First-principles data

compound & system & method & remark & result \\
\hline
gas-phase reaction NiI2 + NH3 → NiI(NH2) + HI & - & CCSD(T)//PBE0-D3(BJ) & not checked against measurements; the saddle lies below the separated products; the program warned about an electronic state; the barrier from the reactants' complex may be much higher & enthalpy of activation at 298 K (one step, relative to separated reactants) 62.5 kJ mol⁻¹ \\
addition MoOF₄(g) + SiH₄(g) → Mo(SiH₃)(OH)F₄(g) & - & PBE0-D3(BJ)//ωB97X-D3(BJ) & not checked against measurements & H(TS) − H(separated reactants) at 298 K on the singlet (S = 0) surface 209.5 kJ mol⁻¹ \\
gas-phase reaction MoOCl4 + Si(OCH3)(OSiH3)3 → MoO(CH3O)Cl3 + SiCl(OSiH3)3 & second reactant: a molecular model of a methoxy group; surface modeled: silica & r2SCAN-D4//ωB97X-D3(BJ) & not checked against measurements & H(TS) − H(separated reactants) at 298 K on the singlet (S = 0) surface 44.1 kJ mol⁻¹ \\
gas-phase reaction between TiBr₄ and CH₃ yielding TiBr₃ and CH₃Br by abstraction & - & r2SCAN-D4//ωB97X-D3(BJ) & the same calculation in ωB97M-V missed its lab check on activation energies; the saddle lies below the separated products & 298 K activation enthalpy for the doublet channel measured from the separated-reactant asymptote 16.8 kJ mol⁻¹ \\
gas-phase reaction Ti(OiPr)4 + H2S → Ti(OiPr)3(SH) + iPrOH & - & r2SCAN-D4//PBE0-D3(BJ) & not checked against measurements; the saddle lies below the separated products; the barrier from the reactants' complex may be much higher & enthalpy of activation at 298 K (one step, relative to separated reactants) 14.9 kJ mol⁻¹ \\
the gas-phase reaction SbH2(NEt2) → SbH + HNEt2 & - & ωB97M-V//PBE0-D3(BJ) & not checked against measurements; the products need a change of spin & ΔH^‡(298 K), single step 166.1 kJ mol⁻¹; Gibbs activation energy of the one-step reaction at 298 K and 1 bar 167 kJ mol⁻¹; Gibbs activation energy of the one-step reaction at 500 K and 1 bar 167 kJ mol⁻¹; Gibbs activation energy of the one-step reaction at 700 K and 1 bar 168 kJ mol⁻¹ \\
gas-phase reaction VMe4 + NH3 → VMe3(NH2) + CH4 & - & CCSD(T)//PBE0-D3(BJ) & not checked against measurements; the barrier from the reactants' complex may be much higher & enthalpy of activation at 298 K (one step, relative to separated reactants) 59.1 kJ mol⁻¹ \\
gas-phase reaction CoCp(CO) + HOSiH2OSiH2OH → CoH(OSiH2OSiH2OH)Cp(CO) & second reactant: a molecular model of a pair of neighbouring silanols; surface modeled: silica & PW6B95-D3(BJ)//ωB97X-D3(BJ) & not checked against measurements; a proton relay through the neighboring OH wasn't searched, and can be far lower & H(TS) − H(separated reactants) at 298 K on the singlet (S = 0) surface 83.5 kJ mol⁻¹ \\
the gas-phase silylation AlH(CH3)2 + SiH4 → Al(SiH3)(CH3)2 + H2 & - & ωB97M-V//ωB97X-D3(BJ) & not checked against measurements & H(TS) − H(separated reactants) at 298 K on the singlet (S = 0) surface 108.2 kJ mol⁻¹ \\
gas-phase reaction FeCp2 + HF → FeCpF + CpH & - & CCSD(T)//PBE0-D3(BJ) & not checked against measurements; a large T1 diagnostic; the products need a change of spin; the barrier from the reactants' complex may be much higher & enthalpy of activation at 298 K (one step, relative to separated reactants) 228.1 kJ mol⁻¹ \\
the gas-phase reaction BiH2(vinyl) → BiH + C2H4 & - & PBE0-D3(BJ) & not checked against measurements; the products need a change of spin & ΔH^‡(298 K), single step 107.4 kJ mol⁻¹; entropy of activation at 298 K and 1 bar (one step) -3 J/(mol K) \\
gas-phase reaction RuO4 + HOSiH2OSiH2OH → RuO3(OSiH2OSiH2OH)(OH) & path: proton relay through the neighboring OH; second reactant: a molecular model of a pair of neighbouring silanols; surface modeled: silica & PW6B95-D3(BJ)//ωB97X-D3(BJ) & not checked against measurements; the direct proton transfer may be lower & H(TS) − H(separated reactants) at 298 K on the singlet (S = 0) surface 125.2 kJ mol⁻¹ \\
gas-phase reaction Ga(NEtMe)3 + HF → GaF(NEtMe)2 + HNEtMe & - & PBE0-D3(BJ) & not checked against measurements; the reactants first form a complex; the barrier from the reactants' complex may be much higher & enthalpy of activation at 298 K (one step, relative to separated reactants) -51.2 kJ mol⁻¹; activation entropy ΔS‡ at 298 K and 1 bar, elementary step, referenced to the isolated reactants -148 J/(mol K) \\
gas-phase reaction Al(CH3CH(CH2)CH3)I2 → Al(CH3)I2 + CH3CHCH2 & - & RPBE//PBE0-D3(BJ) & the same calculation in ωB97M-V missed its lab check on main-group barriers & ΔH‡_298 (single step) 141.6 kJ mol⁻¹ \\
gas-phase reaction Sc(OMe)3 + NH3 → Sc(NH2)(OMe)2 + MeOH & - & r2SCAN-D4//PBE0-D3(BJ) & not checked against measurements; the saddle lies below the separated products; the reactants first form a complex; the barrier from the reactants' complex may be much higher & enthalpy of activation at 298 K (one step, relative to separated reactants) -28.8 kJ mol⁻¹ \\
gas-phase reaction HfCl3(NEt2) → HfCl3(NHEt) + C2H4 & - & PBE0-D3(BJ) & not checked against measurements & ΔH^‡(298 K), single step 315.5 kJ mol⁻¹; entropy of activation at 298 K and 1 bar (one step) 0 J/(mol K) \\
the gas-phase reaction GaH2(SiH3) → GaH + SiH4 & - & CCSD(T)//PBE0-D3(BJ) & not checked against measurements & ΔH^‡(298 K), single step 150.7 kJ mol⁻¹ \\
gas-phase reaction HfCl3(NEtMe) → HfHCl3 + MeN=CHMe & - & ωB97M(2)//PBE0-D3(BJ) & not checked against measurements; the saddle lies below the separated products & ΔH^‡(298 K), single step 176.0 kJ mol⁻¹ \\
the gas-phase reaction SiMe3(NHEt) → SiHMe3 + HN=CHMe & - & r2SCAN-D4//PBE0-D3(BJ) & not checked against measurements & ΔH^‡(298 K), single step 310.0 kJ mol⁻¹ \\
gas-phase reaction Rh(MeCp)(chd) → Rh(cyclo[CH2CHCHCHCHCH]) + cyclo[C(CH3)CHCH2CHCH] & chd: 1,3-cyclohexadiene & PBE0-D3(BJ) & the same calculation in ωB97M-V missed its lab check on main-group barriers; the saddle lies below the separated products & ΔH‡_298 (single step) 288.5 kJ mol⁻¹; activation entropy at 298 K and 1 bar (one step) 2 J/(mol K) \\
addition RuOF₄(g) + CH₃OH(g) → Ru(CH₃O)(OH)F₄(g) & - & PW6B95-D3(BJ)//ωB97X-D3(BJ) & not checked against measurements; spin-contaminated & H(TS) − H(separated reactants) at 298 K on the singlet (S = 0) surface 115.9 kJ mol⁻¹ \\
the gas-phase protolysis SiHCl3 + HCOOH → SiCl3OCHO + H2 & - & CCSD(T)//ωB97X-D3(BJ) & the same calculation in ωB97M-V missed its lab check on activation energies & H(TS) − H(separated reactants) at 298 K on the singlet (S = 0) surface 104.2 kJ mol⁻¹ \\
gas-phase formation of SiHCl₃ and BH₂Cl from SiCl₄ and BH₃ via ligand exchange & - & r2SCAN-D4//ωB97X-D3(BJ) & not checked against measurements & H(TS) − H(separated reactants) at 298 K on the singlet (S = 0) surface 43.3 kJ mol⁻¹ \\
the gas-phase reaction As(NMe2)3 + NH3 → As(NH2)(NMe2)2 + HNMe2 & - & CCSD(T)//PBE0-D3(BJ) & not checked against measurements; the barrier from the reactants' complex may be much higher & enthalpy of activation at 298 K (one step, relative to separated reactants) 133.6 kJ mol⁻¹ \\